According to DD-r2SCANH, BiSbO₄ (bismuth antimonate) (space group Cmmm) has a median energy of the optical transitions of 7.928 eV.